First-principles data

With DFT-HSE06, we obtain for the point defect Na_Al in wurtzite aluminum nitride (remark: this charge state isn't settled) a distance from the Na atom to its nearest neighbour, N (charge +1) of 2.19 Å, a displacement of the Na atom from the lattice site (charge +1) of 0.11 Å, a distance from the Na atom to its nearest neighbour, N (charge -1) of 2.16 Å, a displacement of the Na atom from the lattice site (charge -1) of 0.04 Å, a distance from the Na atom to its nearest neighbour, N (charge -2) of 2.17 Å and a displacement of the Na atom from the lattice site (charge -2) of 0.01 Å. With scalar-relativistic PBE0, we obtain for an isolated system of one neutral potassium atom and one neutral iodine atom (lowest-energy state found, zero impact parameter, as a function of c.m. collision energy) (remark: not checked against measurements) a distance of closest approach (at 1 eV) of 2.150 Å, a distance of closest approach (at 3 eV) of 2.045 Å, a distance of closest approach (at 10 eV) of 1.816 Å, a distance of closest approach (at 30 eV) of 1.510 Å, a distance of closest approach (at 100 eV) of 1.170 Å and a distance of closest approach (at 300 eV) of 0.869 Å. Calculations on the aqueous conversion of [RuO2F2(H2O)] (trigonal bipyramidal, triplet) to [RuOF2(OH)2] (trigonal bipyramidal, singlet) (equation balanced using liquid H2O) with PBE0-D3(BJ)/SMD//B3LYP-D4 with no outer waters (remark: not checked against measurements) yield a standard Gibbs energy change at 25 °C of 16.3 kJ/mol. Calculations on the initial uptake of MoCl5 after the inhibitor 3-hexyne (100 Pa; a layer with a one-molecule gap in each cell wherever it stays) on native molybdenum oxide, modeled as amorphous MoO3 with 4.1 OH groups per nm², compared with amorphous SiO2 with 4.1 OH groups per nm² (at 10 Pa precursor) with transition-state theory on optB88-vdW//r2SCAN+rVV10 (no better than guessing on published processes) (remark: r2SCAN+rVV10 missed its lab check on sticking probabilities; first steps on ideal surfaces, not a film's selectivity; one patch of a glass that a learned potential made; the slab has a lower form; this approach missed its lab check on selectivity; uptake on SiO2 may be too low; uptake on oxidised Mo is rough) yield a log10 of the uptake rate on oxidised Mo over that on SiO2 (250 °C) of -0.4. Calculations on the protonolysis reaction MoO2Br2(g) + N2H4(g) → MoO2(NH2NH)Br(g) + HBr(g) with transition-state theory with Eckart tunneling on r2SCAN-D4//ωB97X-D3(BJ) (remark: the same calculation in ωB97M-V missed its lab check on rates) yield a log10 of the rate constant in cm³ molecule⁻¹ s⁻¹ (100 °C, high-pressure limit) of -15.3, a log10 of the rate constant in cm³ molecule⁻¹ s⁻¹ (200 °C, high-pressure limit) of -15.3, a log10 of the rate constant in cm³ molecule⁻¹ s⁻¹ (300 °C, high-pressure limit) of -15.2 and a log10 of the rate constant in cm³ molecule⁻¹ s⁻¹ (400 °C, high-pressure limit) of -15.2. With harmonic transition-state theory on rev-vdW-DF2, we obtain for the HCl* + O* -> OH* + Cl* step on the Co(0001) slab (remark: this method missed its lab check on barriers; the path may rise further; only an estimate, as no saddle converged) a log10 of the forward rate constant in s⁻¹ (200 °C, per site at unit coverages) of 11.1, a log10 of the forward rate constant in s⁻¹ (300 °C, per site at unit coverages) of 11.2, a log10 of the forward rate constant in s⁻¹ (400 °C, per site at unit coverages) of 11.3 and a log10 of the backward rate constant in s⁻¹ (300 °C, per site at unit coverages) of 0.3. Calculations on the tetragonal polymorph of ZrO2 (P42/nmc) (epitaxially strained to the (111) plane of the polar phase at -3% biaxial strain, in its own lowest-energy orientation) with DFT-r2SCAN (remark: not checked against measurements; the tetragonal cell is distorted, and is tetragonal only on average) yield a shortest edge of the pseudocubic cell of 5.156 Å, a middle edge of the pseudocubic cell of 5.173 Å and a longest edge of the pseudocubic cell of 5.401 Å. Calculations on Al-site In impurity at the edge dislocation (b = 1/2⟨110⟩) in cubic aluminum (Al) in Fm-3m, #225 (b = 1/2⟨110⟩, line direction ⟨112⟩, slip plane (111), defect spacing of 9.8 Å along the line) with r2SCAN on PBEsol geometries (remark: this method missed its lab check) yield a binding energy to the dislocation (positive if they attract) of 0.43 eV. With HSE06 ΔSCF on r2SCAN geometries, we obtain for an In atom (with a share of the trapped electrons; neighbours O at 2.14, 2.20, 2.20, 2.23 and 2.31 Å; nearest metal Zn at 3.02 Å; 4.45 Å from the defect) at interstitial H (charge -1; as a hydroxyl; nearest metals Zn at 2.3 Å, Zn at 2.4 Å, In at 2.7 Å, Zn at 2.7 Å and Zn at 2.8 Å) in amorphous In-Zn-O with In:Zn = 1:3 (remark: not checked against measurements; a learned potential made the glass; it may ionize in a larger cell; metals trap two of the electrons, and in HSE06 such forms are almost never as stable as charge +1; without the cell's charged background, about 0.2 eV higher per unit of positive charge) a core-level In 3d binding-energy shift (relative to its element's mean in the defect-free film) of -0.23 eV. With scalar-relativistic r2SCAN, we obtain for an isolated system of one neutral carbon atom and one neutral iodine atom (lowest potential curve found, separated-atom asymptote set to zero) (remark: not checked against measurements) an interaction energy (1.8 Å apart) of -2.516 eV and an interaction energy (2 Å apart) of -3.142 eV. With HSE06 (partly with r2SCAN force constants) + T-matrix and Boltzmann transport, we obtain for the point defect H_i in rhombohedral indium gallium zinc oxide (ZnInGaO4) in R3m, #160 (modeled as ordered, q = +1 defects at 1E20/cm³, 300 K, single-mode relaxation-time approximation, no phonon scattering by electrons or holes) (remark: the same calculation in r2SCAN missed its lab check on dopants that give free carriers; the defect's scattering is probably a little low; the real, disordered material conducts heat much less well; rough, as an atom is too loosely held to be harmonic) a phonon frequency (below which 50% of the heat is carried) of 1.4 THz and a phonon mean free path (below which 50% of the heat is carried) of 230 nm. Calculations on magnesium-doped wurtzite ZnO (66.7% of cation sites) (stress-free, one Mg32Zn16O48 SQS, homogeneous ferroelectric reversal along the path through the layered-hexagonal nonpolar reference) with r2SCAN+rVV10 (remark: not checked against measurements; the path passes a structure below both polar states) yield a switching barrier of 17.4 meV per formula unit. Calculations on the gas-phase dissociative electron attachment e⁻ + BCl2(OMe) → BCl(OMe)⁻ + Cl with r2SCAN-D4//ωB97X-D3(BJ) (remark: not checked against measurements) yield a thermochemical threshold energy at 0 K of 4.33 eV. Calculations on O-atom loss on electron ionization of gaseous P(O)H (products: PH⁺ + O + 2 e⁻) with CCSD(T)//ωB97X-D3(BJ) (remark: not checked against measurements) yield a thermochemical threshold energy at 0 K of 15.93 eV. With DD-r2SCAN, we obtain for Al on Hf's site next to a vacancy of O in monoclinic HfO2 in P21/c (in its lowest form at each charge) (remark: not checked against measurements) a relaxation volume (charge +1, Fermi level at the valence band top) of -4.2 Å³, a relaxation volume (charge +1, Fermi level at the conduction band bottom) of -3.0 Å³, a slope of the formation energy with tensile biaxial strain in the (001) plane (charge +1, Fermi level at the valence band top) of 159 meV/% and a slope of the formation energy with tensile strain under uniaxial stress along [100] (charge +1, Fermi level at the valence band top) of 43 meV/%. Calculations on an O-vacancy defect with H and F added, near the a-Al2O3/a-InGaZnO4 heterointerface (a-InGaZnO4 side of interface 1, d = 6.4 Å) with DFT-r2SCAN (remark: one site in one model; shallow levels aren't counted) yield a stable charge across the gap of amorphous InGaZnO4 of 2 e.